ωB97X-D3(BJ) predicts that the gas-phase silylation reaction NiCl2 + SiHCl3 → Ni(SiCl3)Cl + HCl (remark: an atom bridges the metal and another atom in the product) has an interatomic distance R(Ni-Si) of the newly created bond in the first product of 2.06 Å, a first-product Mayer bond order for the newly created Ni–Si bond of 1.08 and a Hirshfeld charge of Ni in the first product of 0.05 e.
ωB97X-D3(BJ) gives the gas-phase silylation Ni(Me-amd)2 + SiH4 → Ni(Me-amd)(SiH3) + HMe-amd (HMe-amd: N,N'-dimethylacetamidine, Me-amd: N,N'-dimethylacetamidinate) an interatomic distance R(Ni-Si) of the newly created bond in the first product of 2.33 Å, a first-product Mayer bond order for the newly created Ni–Si bond of 0.98, a Hirshfeld charge of Ni in the first product of 0.28 e, a H–N internuclear separation for the new bond in the second-listed product of 1.00 Å and a Mayer bond order of the new H-N bond in the second product of 0.97.